Task: estimate the LAK on r²SCAN geometries result for a Zn atom (neighbours O at 1.87, 1.89 and 1.90 Å; nearest metal Zn at 3.00 Å; 2.59 Å from the defect) at an O vacancy (charge +2; the missing O was bonded to 2 In, 1 Ga and 1 Zn; nearest metals In at 2.4 Å, In at 2.5 Å, Zn at 2.6 Å, Ga at 2.8 Å and Zn at 2.9 Å) in amorphous multicomponent oxide with In, Ga and Zn cations in a mole ratio of 2:1:3 (remark: such values missed their lab check; a learned potential made the glass).
Answer: quadrupole coupling C_Q of ⁶⁷Zn 56.7 MHz and field-gradient asymmetry η 0.23

Q: What does harmonic transition-state theory on rev-vdW-DF2 give for the reaction Ru(acac)3* → Ru(CH3C(O)CHC(CH2)O)(acac)2* + H* on Ru(10-11) (acac: acetylacetonate) (remark: this method missed its lab check on barriers; close to its periodic image, so may depend on the cell's size; the barrier may be far too high, as the path may not begin at the reactant's lowest pose)?
A: The log10 of the forward rate constant in s⁻¹ (200 °C) is 8.6, the log10 of the forward rate constant in s⁻¹ (300 °C) is 9.4, the log10 of the forward rate constant in s⁻¹ (400 °C) is 10.0 and the log10 of the backward rate constant in s⁻¹ (300 °C, per site at unit coverages) is 3.2.

Task: estimate the r²SCAN+rVV10 result for the reaction Al* + 3 F* + 3 SiBr4(g) → Al vacancy + AlBr3(g) + 3 SiFBr3(g) at a top Al atom (originally bonded to 5 F) on five-coordinate site of α-AlF3(01-12) (1.92 nm² cell) (remark: this method missed its lab check on which materials etch).
Answer: overall reaction energy per atom removed 4.72 eV

Q: What does DFT (r2SCAN) give for an O atom (bonded to 2 In and 2 Zn; to 2 In and 1 Zn without the defect; 2.70 Å from the defect) at interstitial H (charge -1; as H on metal; nearest metals Zn at 1.8 Å, In at 1.9 Å, Zn at 2.0 Å, Zn at 3.0 Å and In at 3.1 Å) in a-InZnO (In:Zn = 1:1) (remark: not checked against measurements; a learned potential made the glass; it may ionize in a larger cell; usually not the lowest form at this charge; without the cell's charged background, about 0.2 eV higher per unit of positive charge; with the core hole its sign may differ)?
A: The initial-state O 1s binding-energy shift (relative to its element's mean in the defect-free film) is -0.58 eV and the initial-state O 1s binding-energy shift (relative to the same atom without the defect) is -0.05 eV.

Q: What does DFT (r2SCAN) give for B at an interstitial site in the Σ9(114)[1-10] symmetric tilt grain boundary of bcc W (one B atom per 0.21 nm² of boundary, pulled along its normal at 0 K with the lateral lattice held, 34-site bicrystal 4.5 Å across at its narrowest with boundaries 13 Å apart, strain counted from the clean bicrystal's length)?
A: The distance between the W-W neighbours that the load stretches most (at the highest stress) is 3.66 Å, the radius of the largest void, to the nearest nucleus (at the highest stress) is 2.2 Å and the largest lateral slip between neighbouring atoms (at the highest stress) is 0.1 Å.

Q: What does PBE0-D3(BJ)//ωB97X-D3(BJ) give for gaseous IrI(CO)3 (name: tricarbonyliodoiridium) (remark: not checked against measurements; probably a little low, as the bonds to iodine come out too short)?
A: The vertical electron affinity is 1.53 eV and the anion vertical detachment energy is 2.35 eV.

Task: estimate the r²SCAN on r²SCAN+rVV10 geometries result for the reaction Si-CH3 + NH3 → Si-NH2 + CH4 of one molecule with one Si-CH3 bond in methyl-terminated OSG (SiCOH) with Me/Si ≈ 0.33 (Si30C10O55H30 cell) (at one 1.84 Å bond picked for a low transition state, with the attacked Si bonded to 3 O and 1 C, and the leaving C to 3 H and 1 Si at angles of 107°, 113° and 114° to the bond) (remark: barely checked against measurements; the glass is a bond-switching model; probably about 0.2 eV too low, to judge by coupled cluster on molecules).
Answer: transition-state energy (relative to the free gas and the empty glass) 2.04 eV and activation barrier (from the molecule's lowest state beside the bond) 1.87 eV

Task: estimate the ωB97M-V//r²SCAN+rVV10 result for the reaction Zr(CH3)2* + F* + CH4(g) → Zr(CH3)3* + HF(g) at the added Zr atom (originally bonded to 6 F) on β-ZrF4(100) with one added ZrF4 unit (1.54 nm² cell) (remark: not checked against measurements).
Answer: reaction energy of the ligand's uptake 2.88 eV

Task: estimate the scalar-relativistic PBE0 result for an isolated neutral In–Ta atom pair (lowest electronic state found, head-on collision, by centre-of-mass energy) (remark: not checked against measurements; lacks spin-orbit coupling, which matters here).
Answer: distance of closest approach (at 1 eV) 2.156 Å, distance of closest approach (at 3 eV) 2.030 Å, distance of closest approach (at 10 eV) 1.792 Å, distance of closest approach (at 30 eV) 1.527 Å and distance of closest approach (at 100 eV) 1.230 Å

Q: What does ωB97X-D3(BJ) give for gaseous AlMe2(OPh)⁺ (doublet, cation of: dimethyl(phenoxo)aluminium)?
A: The zero-point energy is 4.534 eV.

Task: estimate the DFT (r2SCAN) result for zinc on the silicon site (Zn(Si)) in β-silicon nitride (remark: the spin is unsure).
Answer: unpaired electrons (charge 0) 2, unpaired electrons (charge -1) 1, unpaired electrons (charge -2) 0.0, local moment on the Zn atom (charge 0, in its PAW sphere) 0.05 μB and local moment on the Zn atom (charge -1, in its PAW sphere) 0.02 μB

Task: estimate the ωB97X-D3(BJ) result for gaseous BMe(OiPr) (name: isopropoxo(methyl)boron).
Answer: Hirshfeld charge on the B atom 0.10 e, Hirshfeld charge on the methyl ligand -0.06 e, Hirshfeld charge on the isopropoxo ligand -0.05 e, Hirshfeld spin population on the B atom 0.73, Hirshfeld spin population on the methyl ligand 0.12 and Hirshfeld spin population on the isopropoxo ligand 0.14

Task: estimate the a collision-limit estimate on r²SCAN-D4//PBE0-D3(BJ) result for the gas-phase reaction ZrCp2(NEtMe)2 → ZrCp2(NEtMe) + NEtMe (remark: not checked against measurements).
Answer: log10 of an upper bound on the high-pressure rate constant in s⁻¹ (200 °C) -8.1, log10 of an upper bound on the high-pressure rate constant in s⁻¹ (300 °C) -3.0 and log10 of an upper bound on the high-pressure rate constant in s⁻¹ (400 °C) 0.6

Q: What does hybrid DFT (HSE06) give for D03 LaMg3 (r2SCAN structure)?
A: The mean Fermi velocity is 6.97 ×10⁵ m/s.

Q: What does HSE06 on r²SCAN geometries give for heavily doped GaAs (F-43m) with 3.7% substitution of As by Te ([Te] = 8.1×10²⁰ cm⁻³) (periodic array of neutral dopants, at the undoped r2SCAN lattice, no spin-orbit coupling) (remark: this method missed its lab check)?
A: The rise of the absorption edge (undoped host with as many electrons in rigid bands) is 0.811 eV, the optical effective mass (undoped host with as many electrons in rigid bands) is 0.204 m_e and the unscreened plasma energy (undoped host with as many electrons in rigid bands) is 2.34 eV.

Q: What does HISS + transition-state theory with r²SCAN prefactors give for vacant O site in low-density amorphous InGaZnO4 (mass density 4.75 g/cm³) (168-atom sample no. 2) (remark: a learned potential made the glass; not checked against measurements)?
A: The activation energy of the defect's diffusivity (charge +2, 100 to 400 °C) is 2.09 eV and the log10 of the diffusivity's Arrhenius prefactor in cm²/s (charge +2, 100 to 400 °C) is 0.0.